Q: What does r2SCAN give for Si-doped antipolar orthorhombic Pbca ZrO2 with 6.25% of the cation sites occupied by Si (clamped to the polar phase's (111) plane at -1% biaxial strain, in its own lowest orientation, one quasi-random Zr30Si2O64 cell) (remark: not checked against measurements)?
A: The film energy relative to the polar orthorhombic phase (Pca2_1) film is 26.3 meV per formula unit.

Task: estimate the HISS + one-dimensional multiphonon theory with HSE06 coupling result for the S_Si defect in 4H-SiC (P6_3mc) (on the quasi-cubic site of Si, net spin 1 μB at charge +1 and 0 μB at charge 0) (remark: the same atoms are lower as another defect; from an extrapolated curve; other routes probably dominate; such values missed their lab check badly, and real capture can be far faster).
Answer: direct multiphonon electron capture cross-section at 300 K, charge state +1 1.2e-16 cm²

Q: What does transition-state theory on ωB97M-V//r2SCAN+rVV10 give for the reaction Si2H6(g) + H* → SiH3* + SiH4(g) (exchange with a surface group; the molecule's Si atom gives one of its own H atoms to the leaving group, and takes the surface's) at a surface Si atom on H-covered Si(001)-2×1, strained by +3.0% in its plane (2.51 nm² cell) (remark: not checked against measurements)?
A: The log10 of the rate in s⁻¹ per unoccupied site for gas-phase reactant at 1 Torr crossing the barrier at 400 °C is -7.8, the log10 of the rate in s⁻¹ per unoccupied site for gas-phase reactant at 1 Torr crossing the barrier at 600 °C is -5.3, the log10 of the rate in s⁻¹ per unoccupied site for gas-phase reactant at 1 Torr crossing the barrier at 800 °C is -3.7, the log10 of the rate in s⁻¹ per unoccupied site for gas-phase reactant at 1 Torr crossing the barrier at 1000 °C is -2.6, the log10 of the surface reaction rate constant in s⁻¹, starting from the adsorbed state, at 400 °C is -0.9 and the log10 of the surface reaction rate constant in s⁻¹, starting from the adsorbed state, at 600 °C is 2.3.

Task: estimate the ωB97M-V without VV10//ωB97X-D3(BJ) result for gaseous MoO(NH2) (name: amidooxomolybdenum).
Answer: permanent dipole moment (PDM) 3.37 D

Q: What does r2SCAN+rVV10 give for one HCl molecule in Si42C10O64 model of amorphous silicon oxycarbide containing 9 at.% carbon and no hydrogen (at one cell's lowest site, centred 3.16 Å from the nearest atom of the undisturbed glass, closest contact H to O 1.96 Å, at rest) (remark: the glass is a bond-switching model; for the intact gas, which may also react with the glass)?
A: The ω_harm of the guest (highest mode, fixed host) is 2750 cm^-1, the 2nd highest harmonic frequency of the guest (host atoms fixed) is 440 cm^-1, the 3rd highest guest harmonic frequency in the frozen-host approximation is 360 cm^-1, the 4th highest harmonic frequency of the guest (host atoms fixed) is 100 cm^-1, the 5th highest harmonic frequency of the guest (host atoms fixed) is 60 cm^-1 and the 6th highest harmonic frequency of the guest (host atoms fixed) is 40 cm^-1.

Task: estimate the r2SCAN ΔSCF on r2SCAN+rVV10 geometries result for a Cl atom (in Cl4Si2; bonded to Si, and to Zr of the surface) of reacted Si2Cl6 (split into Cl4Si2 (on O and Zr) and 2 × Cl (on Zr)) on clean (-111)-oriented monoclinic ZrO2 surface (coverage 0.75 per nm²) (remark: not checked against measurements; other products may be lower).
Answer: Cl 2p3/2 core-level shift with respect to Si-bound Cl in gaseous Si2Cl6 -0.86 eV, initial-state contribution to the Cl 2p3/2 core-level shift relative to Cl bonded to Si in gas-phase Si2Cl6 0.33 eV and screening contribution to the Cl 2p3/2 binding energy shift with respect to Cl bound to Si in gaseous Si2Cl6 -1.19 eV

Task: estimate the LAK result for NaAu2 (Fd-3m) (r2SCAN structure).
Answer: ballistic conductance per unit area across the (001) plane 0.505 ×10¹⁵ S/m², ballistic conductance per unit area across the (110) plane 0.502 ×10¹⁵ S/m² and ballistic conductance per unit area across the (111) plane 0.478 ×10¹⁵ S/m²

Q: What does r2SCAN+rVV10 give for atomic Br adsorbed on a free monolayer of MoS2 (coverage 0.72 per nm²)?
A: The net atoms-in-molecules (Bader) charge on the adsorbate is -0.23 e, the vacuum level shift ΔE_vac due to adsorption is 0.39 eV and the absolute value of the Hirshfeld magnetic moment on the adsorbate is 0.55 Bohr magnetons.

Q: What does LAK give for ScCuSi (P-62m) (r2SCAN structure)?
A: The average Fermi velocity is 4.35 ×10⁵ m/s.

Q: What does ωB97M-V//ωB97X-D3(BJ) give for the gas-phase dissociative electron attachment e⁻ + WCl5(C2H4) → WCl5⁻ + C2H4 (remark: not checked against measurements; far from the other functionals)?
A: The 0 K thermochemical threshold energy is -3.24 eV.

Q: What does ωB97M(2) with measured sublimation enthalpies and rev-vdW-DF2's formation energy of the solid give for the reaction 2 Ir(C2H4)2Cp(g) + 9 AlH3(N(CH3)3)(g) → Ir2Al9(s) + 2 CpH(g) + 9 N(CH3)3(g) + 4 C2H4(g) + 25/2 H2(g) (remark: the same calculation in ωB97M-V missed its lab check)?
A: The ΔH_rxn(298 K) is -2.36 eV.

Task: estimate the optB86b-vdW on r2SCAN geometries result for vacancy-mediated migration of Ag in RuAl (Pm-3m) (on Ru's site, paired with a vacancy of Ru) (remark: the same calculation in r2SCAN missed its lab check; an upper bound).
Answer: activation energy for diffusion with a frozen-in vacancy concentration 2.13 eV

Q: What does LDA give for rutile-type TiO2 with 1 substitutional Ba on the Ti sublattice and 1 vacancy on the O sublattice per 16-formula-unit cell (lowest arrangement found, stress-free, space group P1, the ideal rutile cell's axes a ≤ b) (remark: not checked against measurements; the rutile cell is partly reconstructed; the rutile cell can't hold a distortion that may lower it; undoped rutile TiO2 comes out much too soft; includes local shifts around the defects)?
A: The mean polar off-centring of titanium along the a axis is 0.157 Å, the mean polar off-centring of titanium along the b axis is 0.035 Å and the mean polar off-centring of titanium along the c axis is 0.037 Å.

Task: estimate the r2SCAN result for the Hf_Al defect in MgAl2O4 spinel.
Answer: no. of unpaired electrons for defect charge +1 0.0 and no. of unpaired electrons for defect charge 0 1

Q: What does optB88-vdW//rev-vdW-DF2 give for the loss of one F atom from adsorbed Al(C2H5)2F to the Al/Co-terminated CoAl(110) surface, leaving Al(C2H5)2* and F* (remark: this method puts whole depositions too far uphill)?
A: The ΔE_rxn (species adsorbed separately) is 0.65 eV.

Q: What does r2SCAN+rVV10 give for the reaction Hf(MeCp)2Me(OMe) → Hf(MeCp)2(OMe)* + Me* (Hf(MeCp)2Me(OMe) = methoxo(methyl)bis(methylcyclopentadienyl)hafnium) at a full inhibitor layer of acetic acid (bound by AcOH → C2H3O2* + ½ H2; 6.7 per nm²) on bare Cu(111) surface (1.48 nm² cell) (remark: not checked against measurements; a higher saddle may lie on the way; a lower path may exist; an unconfirmed saddle; its electronic state is in doubt; the inhibitors move aside, over an unknown barrier)?
A: The transition-state energy referenced to the reactants at infinite separation is 2.24 eV, the transition-state energy relative to the adsorbed state is 2.84 eV and the ΔE‡ shift of the TS level by the inhibitor (inhibited − uninhibited, best site on each) is 2.87 eV.

Q: What does transition-state theory on rev-vdW-DF2 on r2SCAN+rVV10 geometries give for one Ne atom on free-standing monolayer h-BN with a six-atom hole (one ring) whose 6 rim atoms each carry one H (remark: not checked against measurements; rough, by a factor of ten or more; no tunnelling)?
A: The log10 k (through-sheet barrier-crossing rate k in s⁻¹ per opening, from gas at 1 bar, 25 °C) is -6.1 and the log10 k (through-sheet barrier-crossing rate k in s⁻¹ per opening, from gas at 1 bar, 400 °C) is 0.9.

Task: estimate the B2GP-PLYP-D3(BJ)//ωB97X-D3(BJ) result for the gas-phase dissociative electron attachment e⁻ + SeI4 → SeI3⁻ + I (remark: not checked against measurements).
Answer: 0 K thermochemical threshold energy -3.07 eV

Q: What does r2SCAN-D4//ωB97X-D3(BJ) give for dissociative electron attachment to gas-phase GeF yielding F⁻ and Ge (remark: not checked against measurements; an atom's spin-orbit lowering may be too small)?
A: The 0 K thermochemical threshold energy is 2.04 eV.

Task: estimate the transition-state theory on r2SCAN+rVV10 result for the reaction Ti-O + H2O → Ti-OH + H-O of one molecule with one Ti-O bond in a-SrTiO3 (at one 1.8 Å bond picked for a low transition state, with the attacked Ti bonded to 5 O, and the leaving O to 1 Ti and 3 Sr at angles of 100°, 100° and 106° to the bond) (remark: not checked against measurements; a learned potential made the glass; other bonds change too; may be several orders of magnitude too high; the search is unsure in glasses with a metal; includes the molecule's move from another atom, where it may react more easily; rough, as the saddle's unstable mode wasn't resolved; the attacked bond doesn't fully break; a higher saddle may lie on the way; no tunnelling or back reaction).
Answer: log10 of the first-order rate constant in s⁻¹ at 25 °C for a molecule adjacent to the bond 8.0

Task: estimate the HSE06 on r2SCAN geometries result for an O atom (bonded to 2 In and 2 Zn; 3.28 Å from the defect) at an O vacancy (charge 0; the missing O was bonded to 3 In and 1 Zn; nearest metals In at 1.5 Å, Zn at 1.8 Å, In at 2.3 Å, In at 2.9 Å and Zn at 3.3 Å) in amorphous In-Ga-Zn oxide (In:Ga:Zn = 5:1:6) (remark: such values missed their lab check; a learned potential made the glass).
Answer: electric quadrupole coupling constant C_Q of the O-17 nucleus -2.53 MHz

Task: estimate the scalar-relativistic ωB97M-V result for an isolated pair of neutral Ni and Tl atoms (lowest electronic state found, relative to the separate atoms) (remark: not checked against measurements; lacks spin-orbit coupling, which matters here).
Answer: V(r = 1.6 Å) 12.29 eV, V(r = 1.8 Å) 4.235 eV, V(r = 2 Å) 0.551 eV and V(r = 2.2 Å) -1.072 eV

Q: What does PBEsol ΔSCF on r2SCAN+rVV10 geometries give for a C atom (in a molecule with no bond to the surface; bonded to 2 H and 2 C; C-C 1.49 to 1.52 Å) of intact adsorbed butanal on α-cristobalite SiO2(101) with 4.9 single silanols per nm² (coverage 0.61 per nm²) (remark: not checked against measurements; at best metastable, as a reacted form is lower)?
A: The core-level C 1s binding-energy shift (relative to C bonded to 2 H and 2 C in gaseous butanal, 1.50 and 1.52 Å from its heavy neighbours) is 0.07 eV.

Q: What does RPBE//r2SCAN+rVV10 give for the reaction Cl(g) → Cl(surface) on bare Al(111) following chlorine adsorption, 3.6 × 10¹⁴ cm⁻² Cl added (0.83 nm² cell) (remark: r2SCAN+rVV10 missed its lab check; a rebuilt layer, which a real surface needn't reach)?
A: The average reaction energy from zero to this coverage is -3.09 eV.

Task: estimate the r2SCAN ΔSCF on r2SCAN+rVV10 geometries result for an S atom (bonded to 2 O and 2 Cl) of gaseous sulfuryl chloride (SO2Cl2) (isolated molecule).
Answer: EB(S 2p3/2) (E_vac = 0, calibrated to one experimental line) 175.98 eV, S 2p3/2 binding energy shift relative to S bonded to 2 H in gas-phase H2S 5.78 eV, initial-state contribution to the S 2p3/2 core-level shift relative to S bonded to 2 H in gas-phase H2S 6.45 eV and screening contribution to the S 2p3/2 binding energy shift with respect to S bound to 2 H atoms in gaseous H2S -0.67 eV

Q: What does rev-vdW-DF2 give for cyclo[CH2CH2CH2CH2CH](ads) on Mo(321) (remark: this method missed its lab check)?
A: The formation energy ΔEf with respect to gaseous CH4 and H2 is 2.56 eV.

Task: estimate the HSE06 on r2SCAN+rVV10 geometries result for polar orthorhombic (Pca21) ZrO2 with Ca on 3.12% of the cation sites and compensating vacancies on 1.56% of the O sites (clamped to the polar phase's (001) plane at -3% biaxial strain, in its own lowest orientation, one quasi-random Zr31CaO63 cell) (remark: not checked against measurements).
Answer: top of the occupied states relative to that of the polar orthorhombic Pca2_1 film, anion-aligned -0.12 eV and conduction band edge relative to that of the polar Pca21 film, with levels aligned at the anions -0.10 eV

Task: estimate the rev-vdW-DF2 result for the (001) surface of Pt2Si (I4/mmm) (outer planes as cut: Si/Pt2/Si/Pt2 at depths of 0.0/1.5/3.0/4.5 Å, axes: 4.0 × 4.0 × 6.0 Å) (remark: not checked against measurements).
Answer: work function Φ 5.03 eV
Experimentally, Pt2Si (I4/mmm) has a work function of 5.6 eV.

Q: What does r2SCAN+rVV10 give for rutile TiO2 with 1 Al for Ti and 1 interstitial H in 8 formula units (lowest arrangement found, (110) film at 0% biaxial strain, space group P1) (remark: not checked against measurements)?
A: The Ti-site ECoN is 5.7, the Δr_max(Ti) from the ideal site is 0.23 Å, the Δr_max(O) from the ideal site is 0.22 Å, the average H bond length is 0.980 Å, the min. H bond length is 0.980 Å and the H-site ECoN is 1.

Task: estimate the B2GP-PLYP-D3(BJ)//ωB97X-D3(BJ) result for gas-phase negative ion formation via e⁻ + SeO2F2 → SeOF2⁻ + O (remark: not checked against measurements).
Answer: 0 K thermochemical threshold energy 0.05 eV

Q: What does r2SCAN give for an In atom (bonded to 5 O; 3.26 Å from the defect) at interstitial H (charge -1; as H on metal; nearest metals Ga at 1.6 Å, Zn at 2.4 Å, In at 2.7 Å, In at 3.3 Å and In at 3.3 Å) in In-Ga-Zn oxide (amorphous, 2:1:1 metal atomic ratio) (remark: such values missed their lab check, which had only other elements; a learned potential made the glass; usually not the lowest form at this charge)?
A: The ¹¹⁵In quadrupole coupling C_Q (eQV_zz/h) is 204 MHz and the EFG tensor asymmetry is 0.80.

Task: estimate the r2SCAN+rVV10 result for the removal of one surface atom as H2O(g) on HCl-modified wurtzite ZnO(10-10) (6.0 molecules/nm² adsorbed on the clean surface) (1.34 nm² cell) (remark: not checked against measurements; an upper bound).
Answer: energy cost of removal at the easiest site found, with any ligands abstracted from the surface 1.29 eV